Simulation summary

We ran PBE on a neutral Sn vacancy (site 1 of 2) in Ag11CuSn4 (Fmm2) (32-atom cell, from the pure elements) (remark: doubtful) and found that its defect formation enthalpy ΔHf is 0.96 eV.